Computed values

r2SCAN+rVV10 gives glassy Sb–Se (27 at.% Sb and 73 at.% Se) (remark: a learned potential made the glass) a ⟨CN⟩ of 2.41 and a formation energy E_f of -0.0818 eV atom⁻¹.